Compound  Space group  Case  Method  Remark  ⁸⁷Sr A-tensor principal component with the smallest absolute value [MHz]  Intermediate-magnitude principal value of the ⁸⁷Sr hyperfine tensor [MHz]  ⁸⁷Sr principal hyperfine coupling constant of largest magnitude [MHz]
tetragonal SrTiO<sub>3</sub>  -  Tc substituting for Ti, charge +2, spin 1/2, about C1 symmetry, nucleus: Sr with 12 O at 2.65 to 2.87 Å, 3.42 Å from the atom with the most spin  HSE06  some of the distortion may be the host's own; the isotropic part lacks core polarization  -0.49  -0.54  -1.00
monoclinic ZrO2  P21/c  Cl on O's site next to Sr on Zr's site, charge -2, spin 1/2, on the O site with 3 Zr at a mean 2.09 Å, about C1 symmetry, nucleus: Sr with 6 O at 2.28 to 2.52 Å and 1 Cl at 2.74 Å, part of the defect, 3.64 Å from the atom with the most spin  HSE06  the isotropic part lacks core polarization  0.16  0.35  0.43